DFT results

InGa₃AlBP₆ [P1]; r2SCAN; crystal density: 3.905 g/cm^3; nearest-neighbor distance averaged over all atoms: 2.222 angstrom; cell length a: 5.402 angstrom; unit-cell edge length b: 6.535 angstrom; c-axis lattice parameter: 7.600 angstrom; avg. distance from Al to its 4 NNs: 2.357 angstrom
AlIn₃B₂P₂As₄ [C2]; PBE; crystal density: 4.803 g/cm^3; nearest-neighbor distance averaged over all atoms: 2.334 angstrom; cell length a: 5.480 angstrom; unit-cell edge length b: 17.38 angstrom; c-axis lattice parameter: 5.478 angstrom; angle β between the conventional lattice vectors a and c: 90.16 deg
Nb₃MoCo₈ [P-4m2]; PBE; crystal density: 9.313 g/cm^3; nearest-neighbor distance averaged over all atoms: 2.486 angstrom; cell length a: 4.743 angstrom; c-axis lattice parameter: 6.707 angstrom; avg. distance from Nb to its 16 NNs: 2.817 angstrom; avg. distance from Mo to its 16 NNs: 2.798 angstrom
TaNbW₂SeS₇ [Pm]; r²SCAN+D3(BJ); crystal density: 6.882 g/cm^3; nearest-neighbor distance averaged over all atoms: 2.440 angstrom; cell length a: 5.659 angstrom; unit-cell edge length b: 3.260 angstrom; c-axis lattice parameter: 12.36 angstrom; angle β between the conventional lattice vectors a and c: 90.09 deg
Cd₄Zn₄S₆TeSe [Fmm2]; PBE; crystal density: 4.698 g/cm^3; nearest-neighbor distance averaged over all atoms: 2.458 angstrom; cell length a: 8.146 angstrom; unit-cell edge length b: 8.224 angstrom; c-axis lattice parameter: 23.43 angstrom; avg. distance from Se to its 4 NNs: 2.575 angstrom
Al2AsP [P-4m2]; LDA; crystal density: 3.131 g/cm^3; nearest-neighbor distance averaged over all atoms: 2.384 angstrom; avg. distance from P to its 4 NNs: 2.370 angstrom; avg. distance from As to its 4 NNs: 2.424 angstrom
In₄Ga₂Al₂Sb₅As₃ [Pm]; LDA; crystal density: 5.397 g/cm^3; nearest-neighbor distance averaged over all atoms: 2.589 angstrom; cell length a: 7.482 angstrom; unit-cell edge length b: 4.321 angstrom; c-axis lattice parameter: 14.36 angstrom; angle β between the conventional lattice vectors a and c: 100.0 deg
In₆AlBN₂P₆ [Imm2]; PBE; crystal density: 4.680 g/cm^3; nearest-neighbor distance averaged over all atoms: 2.179 angstrom; cell length a: 7.725 angstrom; unit-cell edge length b: 7.809 angstrom; c-axis lattice parameter: 11.06 angstrom; avg. distance from Al to its 4 NNs: 2.358 angstrom